DFT results

Calculations on Ni diffusion by exchange with a vacancy in Ta₂C [P-3m1] (replacing tantalum, with a tantalum-site vacancy as its partner) with r2SCAN yield a Ni magnetic moment in the lowest-energy configuration of 0.0 μ_B, a ΔV_rel (ground state) of -6.0 Å^3 and a shortest Ni–C interatomic distance in the most stable configuration of 2.06 angstrom.
With r2SCAN, we obtain for a Ni substitutional on Si in Ti₅Si₃ [P6₃/mcm] (remark: a lower electronic state may exist) a μ(Ni) of 0.0 μ_B, a relaxation volume ΔV_rel of -1.8 Å^3, a minimum Ni-Ti distance of 2.56 angstrom and a minimum Ni-Si distance of 2.97 angstrom.